Simulation summary

## strontium rhodium phosphide Sr2Rh7P6 (space group P-421m)
r²SCAN+rVV10 results
net spin moment: 0.00 Bohr magnetons per atom

## MgGeO3 (space group P21/c)
DFT (r2SCAN) results
net spin moment: 0.00 Bohr magnetons per atom

## cesium copper tantalum selenide CsCu2TaSe4 (space group Ama2)
DFT (r2SCAN) results
net spin moment: 0.00 Bohr magnetons per atom

## lead tin oxide PbSnO4 (space group I-4)
DFT (r2SCAN) results
net spin moment: 0.00 Bohr magnetons per atom

## potassium copper antimonide K2CuSb (space group Cmcm)
r²SCANh results
net spin moment: 0.00 Bohr magnetons per atom

## strontium hafnium nitride Sr7HfN6 (space group Pbcn)
DFT (r2SCAN) results
net spin moment: 0.00 Bohr magnetons per atom

## lanthanum copper selenide LaCuSe2 (space group P21/c)
DFT (r2SCAN) results
net spin moment: 0.00 Bohr magnetons per atom

## tin vanadium oxide SnVO4 (space group I41md)
DFT (r2SCAN) results
net spin moment: 0.00 Bohr magnetons per atom

## thallium chloride TlCl2 (space group I41/a)
HSEsol results
net spin moment: 0.00 Bohr magnetons per atom

## SbNS2F6 (space group C2/m)
rev-vdW-DF2 results
net spin moment: 0.00 Bohr magnetons per atom

## CoAl6 intermetallic (space group Cmcm)
OFR2 results
net spin moment: 0.00 Bohr magnetons per atom

## Ca2Pd2Cd intermetallic (space group C2/c)
DFT (r2SCAN) results
net spin moment: 0.00 Bohr magnetons per atom